titanium(III) nitride in Fm3̄m, no. 225, pure shear stress on the (110) plane in the [11̄0] direction / PBEsol (remark: past the first instability in r2SCAN) / shear stress (true) at 14% applied shear strain: 29.3 GPa / shear stress (true) at 17.5% applied shear strain: 31.7 GPa / shear stress (true) at 21% applied shear strain: 32.1 GPa / shear stress (true) at 24.5% applied shear strain: 31.3 GPa
loss of one F atom from adsorbed SiF₃ to the surface, forming SiF₂* and F*, on Si-terminated WSi₂(112) in the tetragonal phase / harmonic transition-state theory on r2SCAN+rVV10//rev-vdW-DF2 (remark: the same calculation in rev-vdW-DF2 missed its lab check on barriers; the saddle has no imaginary mode on a rigid slab) / lg(k_fwd/s⁻¹) at 200 °C: 8.0 / lg(k_fwd/s⁻¹) at 300 °C: 8.7 / lg(k_fwd/s⁻¹) at 400 °C: 9.2 / base-10 logarithm of the per-site reverse rate constant in s⁻¹ at 300 °C and unit coverages: 7.7
α-quartz SiO2 in P3221, B on Si's site next to interstitial Cu, charge +1, spin 1/2, about C1 symmetry, nucleus: Si with 4 O at 1.60 to 1.66 Å, 3.4 Å from the atom with the most spin / PBEsol on HSE06 geometries (remark: the isotropic part lacks core polarization) / isotropic hyperfine interaction with the ²⁹Si nucleus: -7.81 MHz / ²⁹Si dipolar hyperfine coupling T (A∥ = a_iso + 2T): -1.17 MHz
gas-phase reaction Zr(MeCp)2Me(OMe) + H2O → Zr(MeCp)2(OH)(OMe) + CH4 / ωB97M(2)//PBE0-D3(BJ) (remark: not checked against measurements; the barrier from the reactants' complex may be much higher) / enthalpy of activation at 298 K (one step, relative to separated reactants): 44.5 kJ mol⁻¹
an extra N atom in amorphous TiSi, in one cell, at the highest saddle of the easiest endless path, with nearby atoms Ti 1.93, Si 1.95, Si 2.01, Ti 2.02, Ti 2.04 Å away / r2SCAN (remark: a learned potential made the glass) / QTAIM charge on N: -1.91 e / rough estimate of the partial volume of nitrogen: 8.9 Å3 / largest shift in a host atom's position (one titanium atom): 0.47 angstrom
Co(cyclo[CCHCHCHCH]) adsorbed on Si-terminated CoSi2(111) precovered with 2.0 Co(Cp) per nm², supercell area of 1.49 nm² / RPBE//rev-vdW-DF2 (remark: the same calculation in rev-vdW-DF2 missed its lab check on clean surfaces) / E_form (ref. Co(s), CH₄(g), H₂(g)): 6.76 eV
an isolated pair of neutral La and Lu atoms, lowest electronic state found, head-on collision, by centre-of-mass energy / scalar-relativistic LDA (remark: not checked against measurements) / minimum interatomic separation R_min in a collision at 1 eV: 2.025 angstrom / minimum interatomic separation R_min in a collision at 3 eV: 1.931 angstrom / minimum interatomic separation R_min in a collision at 10 eV: 1.750 angstrom / minimum interatomic separation R_min in a collision at 30 eV: 1.515 angstrom / minimum interatomic separation R_min in a collision at 100 eV: 1.239 angstrom / minimum interatomic separation R_min in a collision at 300 eV: 0.990 angstrom
bare (111) face of copper, tricarbonyl(trimethylenemethane)ruthenium adsorbed on a full inhibitor layer of aniline (bound by aniline → C6H6N* + ½ H2; 5.4 per nm²), surface cell area 1.48 nm² / optB88-vdW//r2SCAN+rVV10 (remark: not checked against measurements) / molecular adsorption energy, E(surface + molecule) − E(surface) − E(molecule): -0.46 eV
amorphous Al₂O₃ with 7.2 OH/nm², reaction O-H* + SiH3Me → O-SiH2Me* + H2 (SiH3Me = methylsilane), surface cell area 1.11 nm² / optB88-vdW//r2SCAN+rVV10 (remark: not checked against measurements; one patch of a glass that a learned potential made; the slab has a lower form) / ΔE_rxn (separated reactants → separated products, surface annealed): -0.85 eV
the gas-phase dissociative ionization e⁻ + AlH(OH)2 → Al(OH)2⁺ + H + 2 e⁻ / B2GP-PLYP-D3(BJ)//ωB97X-D3(BJ) (remark: not checked against measurements; a structure keeps a stray imaginary mode) / thermodynamic energy threshold E_thr at 0 K: 10.81 eV
c-elemental silicon, substitutional C atom, neutral charge state / r2SCAN / off-centre shift of carbon relative to the lattice site: 0.00 angstrom
monoclinic (P21/c) Hf0.5Zr0.5O2 with Er on 18.8% of the cation sites and compensating vacancies on 4.69% of the O sites, stress-free, one quasi-random Hf13Zr13Er6O61 cell / r2SCAN+rVV10 / effective CN of Er: 6.5 / average bond length of Er: 2.267 angstrom / effective CN of Hf: 6.6 / average bond length of Hf: 2.125 angstrom / effective CN of Zr: 6.2 / average bond length of Zr: 2.121 angstrom
amorphous In-Ga-Zn oxide (In:Ga:Zn = 1:3:2), Ga atom (bonded to 4 O; 3.60 Å from the defect) at interstitial H (charge -1; as H on metal; nearest metals Zn at 1.7 Å, Zn at 2.1 Å, Ga at 2.5 Å, In at 3.2 Å and Zn at 3.4 Å) / LAK on r2SCAN geometries (remark: such values missed their lab check; a learned potential made the glass; usually not the lowest form at this charge) / ⁷¹Ga quadrupole coupling constant (C_Q): -22.8 MHz
interstitial H near the interface of SiO2 on the polar faces of 4H-SiC, 1.0 Å into the 4H-SiC from interface 1, the Si face, (0001), of 4H-SiC against SiO2, bonded to 1 C + 1 Si at charge +1, bonded to 3 Si at charge -1 / HSE06 (remark: one site in one model) / spin-only total magnetic moment of the supercell, charge state +1: 0.00 μ_B / closest-neighbor bond length of the H atom, to C, charge state +1: 1.121 angstrom / IAO charge of the H atom, charge state +1: 0.13 e
Hf(MeCp)2Me(OMe) adsorbed on bare β-Mo2N(001), adsorbed as the whole molecule, 0.69 per square nanometre / r2SCAN+rVV10 (remark: partly dissociated, with a bond stretched by over 18%; the surface is metastable, as it has a lower form; at best metastable, as a reacted form is lower in r2SCAN+rVV10) / maximum change in C–C bond length upon adsorption: 0.078 angstrom
Al/Rh-terminated RhAl(110) with adsorbed RhF₄ / RPBE//rev-vdW-DF2 (remark: the same calculation in rev-vdW-DF2 missed its lab check) / energy of adsorption (negative = exothermic): -5.20 eV / E_form (ref. Rh(s), HF(g), H₂(g)): -0.53 eV